Computed values

Task: estimate the TASK result for oxygen interstitial close to the amorphous HfO₂/amorphous In₃GaZn₂O₈ interface (0.9 Å into the amorphous HfO2 from interface 1, bonded to 2 Hf + 1 O at charge +1, bonded to 1 Hf + 1 In + 1 Zn at charge -2) (remark: one site in one model; a metastable level in HSE06; the same calculation in HSE06 missed its lab check).
Answer: transition level above valence band of amorphous In3GaZn2O8 (0/-1) 0.66 eV and transition level above valence band of amorphous In3GaZn2O8 (-1/-2) 0.32 eV

Task: estimate the HISS result for Mg_In + H near the interface of amorphous Al₂O₃ on amorphous In₃GaZn₂O₈ (distance from interface 1 into the amorphous In₃GaZn₂O₈: 2.4 Å) (remark: one site in one model; the same calculation in HSE06 missed its lab check).
Answer: transition level above valence band of amorphous In3GaZn2O8 (+2/0) 1.59 eV